{"compound": "rhombohedral AuInO2", "space_group": "R-3m, no. 166", "method": "GGA-PBEsol", "lowest q = 0 optical phonon frequency ν_opt (minus sign if imaginary) [1/cm]": 96.02}
{"compound": "monoclinic Ta8CN7", "space_group": "Pm, no. 6", "system": "-3% uniaxial strain parallel to [100]", "method": "r²SCAN", "maximum first-shell bond length around nitrogen [Å]": 2.161, "⟨ε_⊥⟩ [%]": 1.094}
{"compound": "Sr2ZrTiO6", "space_group": "I4/m", "system": "-1.5% biaxial strain in the (110) plane", "method": "GGA-PBE", "remark": "doubtful", "hole effective mass (harmonic mean over directions) [m_0]": 1.984}
{"compound": "γ-InSe", "space_group": "R3m, no. 160", "system": "-1% uniaxial strain parallel to [0001]", "method": "PBE+D3(BJ)", "computed band gap E_g [eV]": 0.2, "measured": "unstrained InSe (γ, R3m): band gap = 1.25 eV (single crystal, 298 K, PL peak energy, exfoliated multilayer flake about 20 nm thick, photoluminescence)"}
{"compound": "monoclinic SnGe3Si2N8", "space_group": "Pm, no. 6", "system": "(010)-plane biaxial strain: -0.5%", "method": "GGA-PBE", "computed band gap E_g [eV]": 2.0}
{"compound": "tetragonal ordered Hf0.25Zr0.75O2", "space_group": "P-4m2, no. 115", "system": "(001)-plane biaxial strain: -1.5%", "method": "GGA-PBEsol", "remark": "doubtful", "hole effective mass (harmonic mean over directions) [m_0]": 1.155}
{"compound": "NiO", "system": "two-dimensional crystal, in the SnO lattice", "method": "HSEsol", "net magnetic moment μ [Bohr magnetons per atom]": 0.0}
{"compound": "L11 CuNi", "space_group": "R-3m", "method": "GGA-PBEsol", "formation enthalpy [eV per atom]": 0.0}